At the r2SCAN+DMFT at 600 K level, Sr2Cu3O5 (space group Cmmm) shows a share of the density of states projected onto magnetic ions at the poorer gap edge in dynamical mean-field theory (0 if there is no gap or a wide band sets it) of 0.00 %.